- TiO<sub>2</sub> in the rutile structure with Ge occupying 1 of the Ti sites in 8 formula units, stress-free, space group C2/m, the ideal rutile cell's axes a ≤ b: PBEsol on r2SCAN+rVV10 geometries (remark: not checked against measurements) average Born effective charge of Ti along the a axis 6.06 e, mean Born effective charge Z*<sub>bb</sub> of Ti 6.06 e, site-averaged BEC of Ti along c 7.37 e, average Born effective charge of Ge along the a axis 4.86 e, mean Born effective charge Z*<sub>bb</sub> of Ge 4.86 e, site-averaged BEC of Ge along c 5.39 e
- SiO2 on Si(001) (model 2), Si atom (bonded to 1 O at 1.61 Å, 1 H at 1.67 Å and 2 Si at 2.36 to 2.46 Å; bonded to the added H; 0.1 Å into the Si from the interface) at interstitial H (charge +1; 0.2 Å into the Si from the interface) in a stack: r2SCAN ΔSCF on HSE06 geometries (remark: atoms' shifts narrowly missed their lab check; one small model of the interface; includes a wider rearrangement of the stack; atoms move off their sites; the frozen core made Si's shifts 12% too large in test molecules) Si 2p XPS chemical shift from the mean binding energy inside the defect-free silicon 2.40 eV
- Σ29(520)[001] symmetric tilt GB in fcc Ir: DFT (PBEsol) (remark: not checked against measurements) separation work 5.00 J m⁻²
- anatase TiO2 (space group I41/amd), Cu on Ti's site, charge -2, spin 1/2, about C2v symmetry, nucleus: Ti with 6 O at 1.86 to 2.01 Å, 3.71 Å from the atom with the most spin, mean of 2 alike: r2SCAN on HSE06 geometries (remark: hardly checked against measurements for such a metal; in a test radical the isotropic part was over 25% off the all-electron value) isotropic hyperfine parameter a for ⁴⁷Ti -1.88 MHz, anisotropic HFCC b(⁴⁷Ti) in A∥ = A<sub>iso</sub> + 2b -0.49 MHz
- Mo(HN(CH3)2)(N(CH3)2)2(NH) adsorbed on Mo/N-terminated β-Mo2N(001): RPBE//rev-vdW-DF2 (remark: the same calculation in rev-vdW-DF2 missed its lab check) formation energy (reference phases: Mo(s), CH<sub>4</sub>(g), NH<sub>3</sub>(g), H<sub>2</sub>(g)) 6.63 eV
- fluorinated monoclinic HfO2(001), with 7.6 bridging F per nm², recoil ejection of HfF from the surface, kick along the outward normal to the group HfF as a whole with ligands that it shared with its neighbours, which has 4 Hf-O, 1 Hf-F and 1 F-Hf bonds to the surface and whose Hf lies 1.13 Å below the highest atom, 1.06 nm² cell at 0 K: r2SCAN meta-GGA (remark: not checked against measurements) single-point removal energy of neutral HfF with no geometry optimization 20.68 eV
- reaction step from RhCl3* and AlH2* to AlH2Cl* and RhCl2* on the Rh(111) facet: harmonic transition-state theory on RPBE//rev-vdW-DF2 (remark: a bond is so stretched that an adsorbate may be little more than its pieces; only an estimate, as no saddle converged) log₁₀(k<sub>1</sub>/s⁻¹), forward step, per site with θ = 1 for each adsorbed reactant, T = 200 °C 10.4, log₁₀(k<sub>1</sub>/s⁻¹), forward step, per site with θ = 1 for each adsorbed reactant, T = 300 °C 10.7, log₁₀(k<sub>1</sub>/s⁻¹), forward step, per site with θ = 1 for each adsorbed reactant, T = 400 °C 10.9, 300 °C reverse rate constant per site at unit coverages, log10(k/s⁻¹) 0.2
- bare Cu(111), reaction [C2H5O]* + Hf(OtBu)4 → OtBu* + [C2H5O]Hf(OtBu)3 (Hf(OtBu)4 = tetrakis(tert-butoxo)hafnium) at a full inhibitor layer of ethanol (bound by EtOH → C2H5O* + ½ H2; 4.7 per nm²), less one molecule per cell,, 1.48 nm² cell: optB88-vdW//r2SCAN+rVV10 (remark: not checked against measurements; from a constrained structure, not a true saddle) transition-state energy referenced to the reactants at infinite separation -0.10 eV, E<sub>TS</sub> − E<sub>IS</sub>, with the adsorbed state as initial state (IS) 1.15 eV
- the gas-phase dissociative electron attachment e⁻ + NbFCl → NbCl + F⁻: r2SCAN-D4//ωB97X-D3(BJ) (remark: not checked against measurements) reaction threshold energy from thermochemistry at 0 K 3.13 eV
- α-cristobalite SiO<sub>2</sub>(101) surface with 4.9 NH<sub>2</sub>/nm², band of the umbrella of CH3 bonded to N (3 modes per cell) at the reacting site after the step N-H* + Hf(NEtMe)4 → N-Hf(NEtMe)3* + HNEtMe, cell area 1.6 nm²: rev-vdW-DF2 (remark: such values missed their lab check in r2SCAN+rVV10; one of several forms of this termination; the product may have lower forms) intensity-weighted mean harmonic frequency 1396 cm⁻¹
- bond scission in adsorbed CHCHC yielding CCHC* + H* on the Si/Ti-terminated (131) plane of the C54 polymorph of TiSi<sub>2</sub> (Miller indices for a < b < c): harmonic transition-state theory on RPBE//rev-vdW-DF2 log10 of the rate constant of the forward reaction in s⁻¹ at 200 °C 3.5, log10 of the rate constant of the forward reaction in s⁻¹ at 300 °C 5.2, log10 of the rate constant of the forward reaction in s⁻¹ at 400 °C 6.4, 300 °C reverse rate constant per site at unit coverages, log10(k/s⁻¹) 7.4
- clean (110) facet of W, reaction MoOCl4 → MoOCl3* + Cl* at a full inhibitor layer of ethanol (bound by EtOH → C2H5O* + ½ H2; 6.7 per nm²), 1.48 nm² supercell: r2SCAN+rVV10 (remark: not checked against measurements; the top may be a constrained point on the way into the layer) transition-state energy referenced to the reactants at infinite separation -0.68 eV